formula & symmetry & system & theory & remark & ΔE$_{sub}$ [eV] \\
\hline
Pd$_{2}$Si & #225 & substitutional Ag impurity at the Pd site (Ag$_{\mathrm{Pd}}$), 1/16 substitution & r2SCAN & - & 1.6 \\
Mg$_{2}$SnSiN$_{4}$ & #5 & substitutional Ga impurity at the Si site (Ga$_{\mathrm{Si}}$), 1/4 substitution & PBEsol & - & 4.0 \\
TiV$_{3}$Al$_{2}$C$_{2}$ & #156 & substitutional Ga impurity at the Al site (Ga$_{\mathrm{Al}}$) (next to 6 Al and 6 V), 1/8 substitution & r²SCAN+SOC & doubtful: it includes the strain energy of another functional's geometry & 0.0 \\
MoWS$_{2}$Se$_{2}$ & #156 & substitutional N impurity at the Se site (N$_{\mathrm{Se}}$) (next to 3 Mo), 1/8 substitution & MACE-MPA-0+D3(BJ) (machine-learned potential) & - & 1.6 \\
Hf$_{3}$S$_{2}$Se$_{2}$Te$_{2}$ & - & substitutional Bi impurity at the Te site (Bi$_{\mathrm{Te}}$) in a sheet, 1/6 substitution & r2SCAN & - & 1.9 \\
Al₂GaInO₆ & #146 & Zn replacing Ga (Zn_Ga), sublattice concentration 1/4 & PET-OMat-S (machine-learned potential) & - & 2.1 \\
zinc-blende GaP & F-43m & Sn substituting for P, 1 in 16 & MACE-MPA-0 (machine-learned potential) & - & 1.5 \\
RbLi₂H₃ & P-3m1, no. 164 & lithium-site zinc (Zn_Li), sublattice concentration 1/8 & PET-OMat-S+D3(BJ) (machine-learned potential) & - & 1.9 \\
PtAuSn$_{4}$ & #166 & substitutional Bi impurity at the Sn site (Bi$_{\mathrm{Sn}}$) (10-fold site), 1/16 substitution & RPBE & doubtful: it includes the strain energy of another functional's geometry & 0.4 \\
KCdSb & #129 & substitutional S impurity at the Sb site (S$_{\mathrm{Sb}}$), 1/8 substitution & vdW-DF-cx & doubtful: it includes the strain energy of another functional's geometry & -0.6 \\
Hf$_{2}$ZrBC$_{2}$ & #156 & substitutional Ta impurity at the Zr site (Ta$_{\mathrm{Zr}}$), 1/4 substitution & LDA & doubtful: it includes the strain energy of another functional's geometry & -0.2 \\
CoTe2 & Pnnm & Cd substituting for Co, 1 in 8 & MACE-MPA-0 (machine-learned potential) & - & 1.2 \\
ZrO2 & Pca21 & S substituting for O (3-fold site), 1 in 16 & r2SCAN & - & 4.9 \\
NaLaZr$_{2}$O$_{6}$ & #44 & substitutional Br impurity at the O site (Br$_{\mathrm{O}}$) (site 2 of 3), 1/18 substitution & PBEsol & - & 4.7 \\
WMoSeTe$_{3}$ & #156 & substitutional Bi impurity at the Se site (Bi$_{\mathrm{Se}}$), 1/4 substitution & PBEsol & doubtful: it includes the strain energy of another functional's geometry & 1.8 \\
hexagonal PdTe & - & substitutional In impurity at the Pd site (In$_{\mathrm{Pd}}$), 1/16 substitution & r2SCAN & - & 0.6 \\